First-principles data

At the DFT (r2SCAN) level, Co substituting for Si at the (011) twin boundary in C54 TiSi2 (most stable site, one solute atom per 1.13 nm², with a the shortest axis and c the longest) shows a solute-to-nearest-Si distance for the Co solute of 2.31 Å, a solute-to-nearest-Ti distance for the Co solute of 2.52 Å, a Bader charge on the Co solute atom of -0.43 e, a Hirshfeld magnetic moment of the Co solute of 1.47 Bohr magnetons and a V_Voronoi of the Co solute of 13.5 Å3.